DFT results

GGA-PBE gives ScTaO4 in Cmc21 (remark: doubtful) a hole conductivity effective mass (directional harmonic mean) of 1.482 m0.
GGA-PBE gives the C_N defect in tetragonal calcium pernitride in #139 (25% C) a density of states within about 0.4 eV of the Fermi energy of 0.369 states/eV per atom.
r²SCAN gives the (001) surface of Na3SbS4 in I-43m (7.1 Å film) a valence band maximum below the vacuum level of 6.70 eV.
SevenNet-l3i5+D3(BJ) (machine-learned potential) gives rhombohedral sodium metatantalate in #161 (remark: doubtful: the cell is unstable against strain in DFT) an incompressibility of 139 GPa.
LDA+U gives DyMn2Si2 in I4/mmm a magnetic moment of 1.53 μB per atom. Measurements on it find a saturation moment per atom of 1.31 μB (ThCr2Si2 type, powder, 4.2 K, at 20 kOe, Faraday method).
GGA-PBEsol gives ScNbC2 in R-3m a V/N of 11.5 Å^3/atom.
GGA-PBE gives rhombohedral ordered In₀.₅Al₀.₅ScO₃ in #146 a CBM effective mass of 0.48 m0.
LDA gives the V_Hf⁰ defect in tetragonal dihafnium silicide in #140 (24-atom cell, Si-rich) a defect formation enthalpy ΔHf of 3.40 eV.
GGA-PBE gives a (110)-cut slab of Na-Bi compound NaBi (about 7 Å thick ({100} on the underlying cubic axes), with Li for the outermost Na) (remark: doubtful) a density of states within about 0.2 eV of the Fermi energy of 0.923 states/eV per atom.
r²SCAN gives the Hᵢ⁰ defect in orthorhombic titanium monosilicide in #65 (32-atom cell) a largest atomic shift in the host crystal of 0.384 Å.
r²SCAN predicts that zinc-blende Si₀.₅Ge₀.₅ in #216 has a Voigt–Reuss–Hill shear modulus of 63.86 GPa, a Young's modulus (Voigt–Reuss–Hill average) of 153.0 GPa, a single-crystal elastic constant C11 of 148.8 GPa, a single-crystal elastic constant C12 of 52.05 GPa, a single-crystal elastic constant C44 of 76.89 GPa and an isotropic Poisson ratio (VRH) of 0.198.
WC gives the trigonal ordered Mg₀.₅Zn₀.₅S₀.₇₅Se₀.₂₅ (112̄0) surface in #156 (7.9 Å film) an E_vac − E_CBM of 3.26 eV.
PET-OMat-S (machine-learned potential) gives monoclinic MnTiPt₂Mg₂O₈ in #12 a Voigt–Reuss–Hill shear modulus of 38.94 GPa, a Young's modulus (Voigt–Reuss–Hill average) of 105.1 GPa, a highest zone-center phonon frequency of the computed cell of 674.8 cm^-1, an isotropic Poisson ratio (VRH) of 0.349, an isotropic aggregate VP of 5.160 km/s and a transverse elastic wave velocity in the polycrystal of 2.482 km/s.
GGA-PBEsol predicts that the C_N defect (site 2 of 2) in phenacite-type trigermanium tetranitride (1 in 16) has a total magnetic moment per cell of 1 μB and a maximum local spin moment of 0.422 μB.
GGA-PBEsol predicts that CdMg2ZnO4 in Pm has an isotropic aggregate VP of 5.987 km/s, a transverse elastic wave velocity in the polycrystal of 2.743 km/s and a Debye temperature ΘD from the average sound velocity of 392.7 K.
GGA-PBEsol gives monoclinic Ni-Zn-Sn compound Ni₃Zn₂Sn₂ in #12 a lowest optical phonon frequency at Γ (imaginary shown as negative) of 79.61 cm^-1.